{"formula": "Al0.9375Ga0.0625As0.1875Sb0.8125/GaAs1−xSbx (x = 0.9375) heterojunction, strained to GaSb (001)", "xc": "HSE06 + SOC", "conduction band step from the first layer to the second layer [eV]": -0.426, "valence band step from the second layer to the first layer [eV]": -0.498, "calculated energy gap of the first layer [eV]": 1.42, "calculated energy gap of the second layer [eV]": 0.500}
{"formula": "Pm-3m Cu3Au(100) on I41/a AgTcO4(001)", "xc": "r²SCAN+rVV10", "remark": "this method failed a lab check: work of separation", "interfacial work of separation [J/m2]": 1.66}
{"formula": "FeAl6 (001)/WSe2 (0001) stack", "xc": "r²SCAN+rVV10", "remark": "this method failed a lab check: work of separation", "interfacial work of separation [J/m2]": 0.428}
{"formula": "NiSb2 (010)/HfS2 (0001) Schottky contact", "xc": "r²SCAN+rVV10 with HSE06 band edges", "remark": "this method failed a lab check: a barrier's change between two metals on one substrate", "n-type Schottky barrier [eV]": 0.269, "p-type Schottky barrier [eV]": 1.58}
{"formula": "YNi2 (110)/LaSn3 (110) stack", "xc": "r²SCAN+rVV10", "interfacial work of separation [J/m2]": 2.89, "closest atomic contact across the interface [angstrom]": 2.57, "contact potential difference [eV]": -0.772}
{"formula": "bilayer with GaS on top of MoSe2", "xc": "HSE06 with r²SCAN's spin-orbit shift", "calculated energy gap of the bottom layer [eV]": 1.79, "calculated energy gap of the top layer [eV]": 3.30}
{"formula": "ScNi2 (100)/Cu (100) stack, lattice match 2", "xc": "r²SCAN+rVV10", "interfacial work of separation [J/m2]": 3.73, "closest atomic contact across the interface [angstrom]": 2.42, "contact potential difference [eV]": -0.278}
{"formula": "BaTe (100)/MgWO4 (110) heterojunction", "xc": "r²SCAN+rVV10 with HSE06 band edges", "valence band step from the substrate to the film [eV]": 3.60, "conduction band step from the substrate to the film [eV]": 0.827}
{"formula": "SiC (100) [F-43m]/Ba2PbO4 (001) heterojunction", "xc": "r²SCAN+rVV10 with HSE06 band edges", "valence band step from the substrate to the film [eV]": 1.45, "conduction band step from the substrate to the film [eV]": 1.26}
{"formula": "Ti (10-11)/Bi2OS2 (001) stack", "xc": "r²SCAN+rVV10", "remark": "this method failed a lab check: work of separation", "interfacial work of separation [J/m2]": 3.55}
{"formula": "a-SiO2 covered by Mg3Bi", "xc": "DFT (r2SCAN)", "remark": "a learned potential made the glass", "effective work function of the metal on the dielectric [eV]": 3.29, "work function Φ of the detached electrode [eV]": 3.47}
{"formula": "YOF (0001)/P (010) heterojunction", "xc": "r²SCAN+rVV10 with HSE06 band edges", "valence band step from the substrate to the film [eV]": -2.92, "conduction band step from the substrate to the film [eV]": 3.35}
{"formula": "AlP (110)/ScAs interface", "xc": "DFT (r2SCAN)", "γ_int [J/m2]": 0.292}
{"formula": "CaTe (100)/Ca4As2O (001) stack", "xc": "r²SCAN+rVV10", "interfacial work of separation [J/m2]": 1.09, "closest atomic contact across the interface [angstrom]": 3.00, "interface dipole [eV]": 0.739}
{"formula": "Li2Te (111)/SnF3 (111) stack", "xc": "r²SCAN+rVV10", "interfacial work of separation [J/m2]": 0.789, "closest atomic contact across the interface [angstrom]": 1.80, "interface dipole [eV]": -0.758}
{"formula": "TlInS2 (0001)/NaF (100) stack", "xc": "r²SCAN+rVV10", "interfacial work of separation [J/m2]": 0.146, "closest atomic contact across the interface [angstrom]": 3.09, "interface dipole [eV]": 0.107}
{"formula": "Cmc21 Al4CO4(010) on C2/m Ga2O3(100)", "xc": "r²SCAN+rVV10 with HSE06 band edges", "valence band step from the substrate to the film [eV]": -0.0543, "conduction band step from the substrate to the film [eV]": 0.987}
{"formula": "Mg (10-10)/HfO2 (011) [Pbca] Schottky contact, lattice match 4", "xc": "r²SCAN+rVV10 with HSE06 band edges", "remark": "this method failed a lab check: a barrier's change between two metals on one substrate", "n-type Schottky barrier [eV]": 1.03, "p-type Schottky barrier [eV]": 4.98}
{"formula": "1L MoTe2/Ru (11-20) interface", "xc": "r²SCAN+rVV10", "unrelaxed work of separation W_sep [J/m2]": 1.86, "interlayer distance [angstrom]": 2.43, "WF of the contact [eV]": 4.46, "ΔE_vac on adding the sheet [eV]": -0.121}
{"formula": "Sc3MnC3", "sg": "Cmcm", "xc": "r²SCAN+rVV10", "r2SCAN+rVV10 work of adhesion Wad with Cu(111) [J/m2]": 2.31}
{"formula": "Zr3SiC", "sg": "Cmcm, #63", "xc": "DFT (r2SCAN)", "formation enthalpy [eV/atom]": -0.9}
{"formula": "ordered In0.5Ga0.5N", "sg": "I-42d, #122", "xc": "an estimate of the branch point (r²SCAN)", "branch-point energy EBP above the valence-band edge [eV]": 1.50}
{"formula": "Fm-3m Ag(110) on C2/m MgV2O6(001)", "xc": "r²SCAN+rVV10", "remark": "this method failed a lab check: work of separation", "interfacial work of separation [J/m2]": 0.679}
{"formula": "Pt6Si5 (001)/TiS2 (0001) Schottky contact", "xc": "r²SCAN+rVV10 with HSE06 band edges", "remark": "this method failed a lab check: a barrier's change between two metals on one substrate", "n-type Schottky barrier [eV]": 0.218, "p-type Schottky barrier [eV]": 0.396}
{"formula": "MgSe1−xTex (x = 0.3125)/CdS1−xTex (x = 0.375) heterojunction, strained to ZnTe (110)", "xc": "HSE06 + SOC", "conduction band step from the first layer to the second layer [eV]": -1.06, "valence band step from the second layer to the first layer [eV]": -0.505, "calculated energy gap of the first layer [eV]": 2.85, "calculated energy gap of the second layer [eV]": 1.29}
{"formula": "Cu(111) on Li2O(111) (antifluorite structure)", "xc": "r²SCAN+rVV10 with HSE06 band edges", "n-type Schottky barrier [eV]": 5.10}
{"formula": "LaN (100)/CaTiO3 (010) stack", "xc": "r²SCAN+rVV10", "interfacial work of separation [J/m2]": 3.37, "closest atomic contact across the interface [angstrom]": 2.02, "interface dipole [eV]": -2.30}
{"formula": "P213 PtAl(110) on Pm-3m LuPd(110)", "xc": "r²SCAN+rVV10", "interfacial work of separation [J/m2]": 3.31, "closest atomic contact across the interface [angstrom]": 2.42, "contact potential difference [eV]": 1.22}
{"formula": "Ti3Al (0001)/cubic ZrO2 (111) Schottky contact", "xc": "r²SCAN+rVV10 with HSE06 band edges", "remark": "this method failed a lab check: a barrier's change between two metals on one substrate", "n-type Schottky barrier [eV]": 0.726, "p-type Schottky barrier [eV]": 4.27}
{"formula": "Hg0.4375Cd0.5625Se0.375Te0.625/InP1−xSbx (x = 0.875) heterojunction, strained to Cd0.4375Mg0.5625Te (110)", "xc": "HSE06 + SOC", "remark": "a layer has next to no gap; this method failed a lab check: barrier for electrons", "conduction band step from the first layer to the second layer [eV]": 0.174}
{"formula": "TiN (100)/monoclinic Ga2O3 (100) Schottky contact", "xc": "r²SCAN+rVV10 with HSE06 band edges", "remark": "this method failed a lab check: a barrier's change between two metals on one substrate", "n-type Schottky barrier [eV]": -0.0758, "p-type Schottky barrier [eV]": 4.24, "experiment": "TiN on Ga2O3 (β): Schottky barrier for electrons 0.98 eV (3e+17 carriers per cm³, n-type, TiN by ALD at 350 C, ideality factor 1.09, I-V)"}
{"formula": "Cu (100)/Sr3Ti2O7 (001) stack, lattice match 2", "xc": "r²SCAN+rVV10", "remark": "this method failed a lab check: work of separation", "interfacial work of separation [J/m2]": 0.990}